{"formula": "Mg3PdAl3Ge2", "sg": "P-62m", "case": "(10-10) surface, 5.8 Å film", "xc": "r2SCAN+rVV10", "remark": "doubtful: it includes the strain energy of another functional's geometry", "surface energy [J/m2]": 1.2}
{"formula": "ScBi2S4Cl (0 1 0)", "sg": "C2/m", "case": "5.9 Å film", "xc": "r2SCAN+D3(BJ)-ATM", "remark": "doubtful: it includes the strain energy of another functional's geometry", "surface energy [J/m2]": 0.9}
{"formula": "CaRuGa2", "sg": "Pnma", "case": "(100) surface, 11.0 Å film", "xc": "DFT-HSE06", "remark": "doubtful: it includes the strain energy of another functional's geometry", "surface energy [J/m2]": 1.3}
{"formula": "Ga2Al3N5 (1 0 0)", "sg": "C2/m", "case": "9.8 Å film", "xc": "r2SCAN+D3(BJ)-ATM", "surface energy [J/m2]": 2.1}
{"formula": "K2CdSbH (1 0 0)", "sg": "P21/m", "case": "21.2 Å film", "xc": "vdW-DF2", "surface energy [J/m2]": 0.2}
{"formula": "AgCdInSe3 (0 1 0)", "sg": "Cm", "case": "4.3 Å film", "xc": "PBEsol+D3(BJ)", "remark": "doubtful: it includes the strain energy of another functional's geometry", "surface energy [J/m2]": 0.5}
{"formula": "Co2Pd2Ni3 (11-20)", "sg": "R3m", "case": "5.1 Å film", "xc": "MACE-MPA-0 (machine-learned potential)", "surface energy [J/m2]": 1.9}
{"formula": "TiPd2 (0 0 1)", "sg": "I4/mmm", "case": "12.9 Å film", "xc": "DFT-r2SCAN", "surface energy [J/m2]": 1.8}